Calculated properties

Formula  Space group  lab value  Theory  Result
K2OsNbO6  P63mc, no. 186  -  r²SCAN  calculated density 5.45 g/cm3; formation energy with respect to competing phases 72 meV per atom; E_coh 5.39 eV atom⁻¹
Te8IBr  P1, no. 1  -  r2SCAN+rVV10  calculated density 5.78 g/cm3; formation energy with respect to competing phases 34 meV per atom; E_coh 2.31 eV atom⁻¹
Lu6Co22P  Fm-3m, no. 225  -  r²SCAN  calculated density 10.07 g/cm3; formation energy with respect to competing phases 56 meV per atom; E_coh 4.80 eV atom⁻¹; density of states at the Fermi level 0.58 per eV per atom
MgPd3H  Pm-3m, no. 221  -  r²SCAN  calculated density 9.01 g/cm3; formation energy with respect to competing phases -24 meV per atom; E_coh 3.72 eV atom⁻¹; density of states at the Fermi level 0.65 per eV per atom
wurtzite AlP  -  AlP (F-43m): cohesive energy = 4.26 eV per atom (bulk 3D crystal); AlP (cubic, F-43m): density = 2.4 g/cm³ (300 K)  r2SCAN+rVV10  calculated density 2.35 g/cm3; formation energy with respect to competing phases 5 meV per atom; E_coh 4.37 eV atom⁻¹
Sr4SiI4  C2/m, no. 12  -  r2SCAN+rVV10  calculated density 4.01 g/cm3; formation energy with respect to competing phases 39 meV per atom; E_coh 3.52 eV atom⁻¹
AgPbF6  P-1, no. 2  -  GGA-PBE  calculated density 5.01 g/cm3; formation energy with respect to competing phases -5 meV per atom; E_coh 3.14 eV atom⁻¹
Na3MnGaO3F2  P3m1, no. 156  -  r2SCAN+U  calculated density 4.11 g/cm3; formation energy with respect to competing phases 47 meV per atom